DFT results

[DFT-PBEsol] MgPbO2 (magnesium lead oxide) (space group Amm2), -1.5% biaxial strain in the (010) plane, other dimensions held: hole effective mass (harmonic mean over directions) = 0.650 m₀, elastic strain energy = 5.064 meV per atom, mean biaxial stress (tension positive) = -3.585 GPa
[rev-vdW-DF2] NiPS3 (space group C2/m), -1% biaxial strain in the (001) plane: mean atomic volume = 17.8 Å3/atom
[DFT-r2SCAN] K1 Li1 Nb1 O6 Ta1 (space group R3): enthalpy of formation = -2.80 eV atom⁻¹
[DFT-PBE] Nb3 S4 Se2, two-dimensional structure: mean nearest-neighbour distance = 2.500 Å, thickness excluding van der Waals radii = 3.319 Å, cell parameter a = 3.389 Å, unit-cell parameter b = 17.60 Å, average distance from the Nb site to its 6 nearest neighbors = 2.526 Å